crystal; space group; functional; result
Fe4Al3; I4/mmm; r2SCAN with spin–orbit coupling; "magnetic anisotropy constant -0.71 MJ/m³; magnetic anisotropy energy -0.099 meV per magnetic atom"
triclinic C15H13MnNO5; P-1, #2; r2SCAN with spin–orbit coupling; "magnetic anisotropy constant 0.0016 MJ/m³; magnetic anisotropy energy 0.0034 meV per magnetic atom"
Fe14IrZn; Cmmm; r2SCAN with spin–orbit coupling; "magnetic anisotropy constant 0.21 MJ/m³; magnetic anisotropy energy 0.018 meV per magnetic atom; magnetic anisotropy field 0.23 T; magnetic hardness parameter 0.23; bound on the energy product 379 kJ/m³"
D019 TiCo3; -; r2SCAN with spin–orbit coupling; "magnetic anisotropy constant -5.12 MJ/m³; magnetic anisotropy energy -0.50 meV per magnetic atom"
monoclinic Na3V(BO3)(PO4); P21/m, #11; r2SCAN with spin–orbit coupling; "magnetic anisotropy constant 0.012 MJ/m³; magnetic anisotropy energy 0.011 meV per magnetic atom"
orthorhombic MnNiPd3; Cmcm, #63; r2SCAN with spin–orbit coupling; "magnetic anisotropy constant 0.43 MJ/m³; magnetic anisotropy energy 0.094 meV per magnetic atom"
orthorhombic Co2Pt; Pnma, #62; r2SCAN with spin–orbit coupling; "magnetic anisotropy constant 0.22 MJ/m³; magnetic anisotropy energy 0.026 meV per magnetic atom; magnetic anisotropy field 0.43 T; magnetic hardness parameter 0.40; bound on the energy product 304 kJ/m³"
orthorhombic Mo3Mn; Cmmm, #65; r2SCAN with spin–orbit coupling; "magnetic anisotropy constant 0.62 MJ/m³; magnetic anisotropy energy 0.23 meV per magnetic atom"
V5Mn; C2/m; r2SCAN with spin–orbit coupling; "magnetic anisotropy constant 0.0067 MJ/m³; magnetic anisotropy energy 0.0011 meV per magnetic atom"
rhombohedral FePd3; R-3m, #166; r2SCAN with spin–orbit coupling; "magnetic anisotropy constant 0.12 MJ/m³; magnetic anisotropy energy 0.043 meV per magnetic atom"
MoNi4Pt3; I4/mmm; r2SCAN with spin–orbit coupling; "magnetic anisotropy constant -1.83 MJ/m³; magnetic anisotropy energy -0.30 meV per magnetic atom"
YFe2Al; Pmma; r2SCAN with spin–orbit coupling; "magnetic anisotropy constant 0.39 MJ/m³; magnetic anisotropy energy 0.085 meV per magnetic atom; magnetic anisotropy field 1.4 T; magnetic hardness parameter 0.98; bound on the energy product 101 kJ/m³"
triclinic C14H32B2MnO18; P-1, #2; r2SCAN with spin–orbit coupling; magnetic anisotropy constant 0.0019 MJ/m³
monoclinic VRhPt; C2/m, #12; r2SCAN with spin–orbit coupling; "magnetic anisotropy constant 0.67 MJ/m³; magnetic anisotropy energy 0.18 meV per magnetic atom"
tetragonal FeAu4; I4/mmm, #139; r2SCAN with spin–orbit coupling; "magnetic anisotropy constant 0.73 MJ/m³; magnetic anisotropy energy 0.38 meV per magnetic atom; magnetic anisotropy field 4.1 T; magnetic hardness parameter 2.14; bound on the energy product 40 kJ/m³"
tetragonal CrNi2Pd; P4/mmm, #123; r2SCAN with spin–orbit coupling; "magnetic anisotropy constant 0.084 MJ/m³; magnetic anisotropy energy 0.026 meV per magnetic atom"